| formula | case | theory | remark | nuclear quadrupole coupling constant C_Q of ⁷¹Ga [MHz] |
|---|---|---|---|---|
| amorphous InGaZnO4 of low density (4.75 g/cm³) | Ga atom (bonded to 4 O; 2.74 Å from the defect) at an O vacancy (charge +2; the missing O was bonded to 2 In and 1 Ga; nearest metals In at 1.9 Å, In at 2.5 Å, Ga at 2.7 Å, Ga at 3.4 Å and In at 3.8 Å) | LAK on r2SCAN geometries | such values missed their lab check; a learned potential made the glass | -24.2 |